Calculations on the (110) surface of SrCa2Al (P4/mmm) (5.3 Å film) with DFT-r2SCAN yield an average nearest-neighbor distance of 3.350 Å, a geometric slab thickness excluding atomic radii of 3.061 Å and a shortest nearest-neighbor distance of 3.104 Å.
With DFT-PBEsol, we obtain for a (100)-oriented film of Pt8Al (~8 Å thick ({110} of the parent cubic lattice), outermost Pt replaced by Ni) an average nearest-neighbor distance of 2.494 Å, a distance between the outermost atomic planes of 6.313 Å and a minimum distance d_min from a substitution site to any atom in the rest of the slab of 2.432 Å.
With DFT-r2SCAN, we obtain for the (001) SrPtGe surface (P2_13) (13.2 Å thick) an average nearest-neighbor distance of 2.633 Å, a geometric slab thickness excluding atomic radii of 11.45 Å and a shortest nearest-neighbor distance of 2.371 Å.
With DFT-r2SCAN, we obtain for the (11-20) BaLaPd2P2 surface (P-3m1) (4.2 Å thick) an average nearest-neighbor distance of 2.552 Å, a geometric slab thickness excluding atomic radii of 2.474 Å and a shortest nearest-neighbor distance of 2.309 Å.
Calculations on the (010) surface of Hg3SSe2 (Cc) (12.8 Å film) with DFT-r2SCAN yield an average nearest-neighbor distance of 2.545 Å, a geometric slab thickness excluding atomic radii of 11.24 Å and a shortest nearest-neighbor distance of 2.479 Å.
With DFT-r2SCAN, we obtain for the (110) surface of Co3CuAl2 (P4mm) (5.9 Å film) an average nearest-neighbor distance of 2.429 Å, a geometric slab thickness excluding atomic radii of 4.431 Å and a shortest nearest-neighbor distance of 2.340 Å.
Calculations on the (100) RuCo2Ni3Al6 surface (P2/m) (6.0 Å thick) with DFT-PBEsol yield an average nearest-neighbor distance of 2.446 Å, a geometric slab thickness excluding atomic radii of 4.278 Å and a shortest nearest-neighbor distance of 2.407 Å.
Calculations on the (110) surface of Y3Cu4Zn2 (C2/m) (11.6 Å film) with DFT-r2SCAN yield an average nearest-neighbor distance of 2.610 Å, a geometric slab thickness excluding atomic radii of 10.41 Å and a shortest nearest-neighbor distance of 2.388 Å.
With DFT-r2SCAN, we obtain for the (111) Hf6Zr2N surface (Fm-3m) (5.1 Å thick) an average nearest-neighbor distance of 2.332 Å, a geometric slab thickness excluding atomic radii of 2.488 Å and a shortest nearest-neighbor distance of 2.158 Å.
With DFT-r2SCAN, we obtain for the (11-20) TiNiAl2 surface (P3m1) (7.0 Å thick) an average nearest-neighbor distance of 2.478 Å, a geometric slab thickness excluding atomic radii of 5.760 Å and a shortest nearest-neighbor distance of 2.310 Å.
Calculations on the (110) ordered FeGa0.2Al0.8 surface (P4/mmm) (6.0 Å thick) with DFT-PBEsol yield an average nearest-neighbor distance of 2.441 Å, a geometric slab thickness excluding atomic radii of 4.677 Å and a shortest nearest-neighbor distance of 2.401 Å.
Calculations on the (101) Mg4SnSb surface (P4/mmm) (15.7 Å thick) with DFT-r2SCAN yield an average nearest-neighbor distance of 2.887 Å, a geometric slab thickness excluding atomic radii of 13.57 Å and a shortest nearest-neighbor distance of 2.778 Å.
With DFT-r2SCAN, we obtain for the (110) Co4PtNi4 surface (I4/mmm) (21.2 Å thick) (remark: doubtful: the run may have ended in a false, metastable or unconverged electronic or spin state) an average nearest-neighbor distance of 2.421 Å and a shortest nearest-neighbor distance of 2.376 Å.
Calculations on a (100)-oriented film of Ba2In3Bi2 (~12 Å thick, indexed on the ordered crystal's axes, outermost Bi replaced by Sb) with DFT-PBEsol yield an average nearest-neighbor distance of 3.187 Å, a distance between the outermost atomic planes of 9.162 Å and a minimum distance d_min from a substitution site to any atom in the rest of the slab of 3.020 Å.
Calculations on the (010) Sc6ZnAl5 surface (Cmmm) (21.2 Å thick) with DFT-r2SCAN yield an average nearest-neighbor distance of 2.899 Å, a geometric slab thickness excluding atomic radii of 19.31 Å and a shortest nearest-neighbor distance of 2.868 Å.
With DFT-HSE06, we obtain for the (10-10) surface of Cs2KI3 (P-3m1) (13.6 Å film) an average nearest-neighbor distance of 3.630 Å, a geometric slab thickness excluding atomic radii of 13.35 Å and a shortest nearest-neighbor distance of 3.431 Å.
With DFT-PBEsol, we obtain for a (001)-oriented film of MoCo2 (~8 Å thick ({0001} of the parent hexagonal lattice), outermost Co replaced by Ru) an average nearest-neighbor distance of 2.496 Å, a distance between the outermost atomic planes of 6.590 Å and a minimum distance d_min from a substitution site to any atom in the rest of the slab of 2.536 Å.
With DFT-HSE06, we obtain for the (11-20) surface of Al2PSb (R3m) (10.3 Å film) an average nearest-neighbor distance of 2.455 Å, a geometric slab thickness excluding atomic radii of 9.317 Å and a shortest nearest-neighbor distance of 2.303 Å.
Calculations on the (11-20) HgZn2Te3 surface (P3m1) (8.8 Å thick) with DFT-r2SCAN yield an average nearest-neighbor distance of 2.637 Å, a geometric slab thickness excluding atomic radii of 7.610 Å and a shortest nearest-neighbor distance of 2.590 Å.
Calculations on a sheet of SnSi4C3Ge2 (Imm2) (1 layer) with r2SCAN+rVV10 yield an average nearest-neighbor distance of 2.025 Å, a distance between the outermost atomic planes of 12.18 Å, a lattice constant a of 3.116 Å and a b lattice parameter of 3.228 Å.
Calculations on the (100) ZrZn2Sb surface (I-4m2) (6.0 Å thick) with DFT-r2SCAN yield an average nearest-neighbor distance of 2.781 Å, a geometric slab thickness excluding atomic radii of 4.494 Å and a shortest nearest-neighbor distance of 2.683 Å.
Calculations on the (010) YHfNi2Al4 surface (Amm2) (10.1 Å thick) with DFT-r2SCAN yield an average nearest-neighbor distance of 2.480 Å, a geometric slab thickness excluding atomic radii of 8.485 Å and a shortest nearest-neighbor distance of 2.386 Å.
With DFT-PBEsol, we obtain for the (0001) Mn2PtNi9 surface (P-3m1) (6.1 Å thick) an average nearest-neighbor distance of 2.482 Å, a geometric slab thickness excluding atomic radii of 4.264 Å and a shortest nearest-neighbor distance of 2.472 Å.
Calculations on a nanosheet of PtInF6 (C2/m) (2 monolayers) with r2SCAN+D3(BJ) yield an average nearest-neighbor distance of 1.999 Å, a distance between the outermost atomic planes of 6.636 Å and an average layer-to-layer distance of 4.107 Å.